Simulation summary

## interstitial F at the metastable form of the coincidence interface of C54 TiSi2(001) with N-terminated wurtzite AlN(000-1), 0.79 nm² per solute atom, 4:9 coincidence of surface unit cells, 0.1° in-plane rotation, strain in AlN of 2.5% and 1.9%, a-axis shortest and c-axis longest
r2SCAN results
remark: not checked against measurements; an idealized interface, with no sites tried inside the AlN; the clean interface may be only metastable
ground-state-site segregation energy from an interstitial site in bulk TiSi$_{2}$ (negative if energetically favourable): -4.02 eV